First-principles data

r2SCAN+rVV10 gives bismuth mercury fluoride (Bi2HgF12) (P-1, #2) a per-atom electron population of the occupied F(2p) states of 5.5 and an occupied F 2p band centre relative to the VBM of -1.72 eV.
r2SCAN+rVV10 gives ordered CsBr0.25Cl0.75 (Pm-3m, #221) a density of states effective mass for electrons of 0.41 m0, a Nc at room temperature of 6.5e+18 per cm³, an energy difference between the first and second conduction bands of 0.31 eV, a hole mass of 1.9 m0, a hole density-of-states effective mass of 10 m0 and a 300 K effective density of valence-band states NV of 8.2e+20 per cm³.
r2SCAN+rVV10 predicts that barium plutonium chloride (BaPuCl6) (R-3, #148) has a Pu-site μ_spin magnitude (incl. SOC) of 3.67 μB and a total spin moment (SOC included) of 3.84 μB per formula unit.
r2SCAN meta-GGA predicts that SrAuIn5 intermetallic (P4/mmm, #123) has an interband ε2 at 0.5 eV of 95, an interband ε2 at 0.75 eV of 58, an interband ε2 at 1 eV of 40, an interband ε2 at 1.25 eV of 40, an interband ε2 at 1.5 eV of 35 and an interband ε2 at 2 eV of 20.
r2SCAN meta-GGA predicts that sodium lithium barium nitride (Na14LiBa14N6) (Fm-3m, #225) has a Ba 5d partial density of states at the Fermi level per eV per Ba atom of 0.41 and a N 2p partial density of states at the Fermi level per eV per N atom of 0.12.
r2SCAN+rVV10 shifted to the HSE06 gap predicts that bismuth indium chloride (BiInCl4) (C2/c, #15) has a 589 nm index of refraction with vibration direction nearly normal to (001) of 2.09, a nb(589 nm) of 2.12 and a refractive index at 589 nm for light polarized at 5° to a of 2.21.
r2SCAN shifted to the HSE06 gap predicts that sodium gallium arsenide (NaGaAs) (C2/m, #12) has a computed absorption edge offset above Eg of 0.35 eV, a direct absorption onset at α = 10 μm⁻¹ of 1.95 eV, a 589 nm absorption coefficient due to k-conserving transitions of 11 per μm and a maximum theoretical PV efficiency for a 0.5-micrometer-thick absorber (direct absorption only) of 16.6 %.
r2SCAN meta-GGA gives Ti3Ni7 intermetallic (P-1, #2) an E_form of -0.41 eV atom⁻¹.